transition-state theory on rev-vdW-DF2//r2SCAN+rVV10 predicts that the reaction [C6H5O]* + MoCl5 → Cl* + [C6H5O]MoCl4 at a full inhibitor layer of phenol (bound by phenol + OH* → C6H5O* + H2O; 3.6 per nm²) on amorphous Al2O3 with 7.2 OH/nm² (cell footprint 1.11 nm², gas pressure set to 10 Pa) (remark: not checked against measurements; from a constrained structure, not a true saddle; one patch of a glass that a learned potential made; the constraint may raise the top; the products lie above the transition state; the slab has a lower form; with estimated vibrations) has an Arrhenius activation energy E_a with the adsorbed state as initial state, T = 400 °C of 0.96 eV, a log10[k(400 °C)/s⁻¹] for the adsorbed precursor state reacting of 3.2 and a log10 of the reaction probability at 400 °C of -9.8.

transition-state theory on optB88-vdW//r2SCAN+rVV10 predicts that the reaction [C6H3N3]H* + RuO4 → [C6H3N3]ORuO2(OH)* at a full inhibitor layer of benzotriazole (bound by benzotriazole + NH2* → C6H4N3* + NH3; 3.4 per nm²) on amorphous Si3N4 with 4.3×10¹⁴ cm⁻² NH2 and 4.3×10¹⁴ cm⁻² NH (cell footprint 1.16 nm², gas pressure set to 10 Pa) (remark: not checked against measurements; its edge-sharing tetrahedra may be unusually reactive; one patch of a glass that a learned potential made; the slab has a lower form; with estimated vibrations) has an Arrhenius activation energy E_a with the adsorbed state as initial state, T = 250 °C of 0.91 eV, a log10[k(250 °C)/s⁻¹] for the adsorbed precursor state reacting of 3.0, a log10(k_−1/s⁻¹) for the reverse step at 250 °C of -2.1 and a log10 of the reaction probability at 250 °C of -5.9.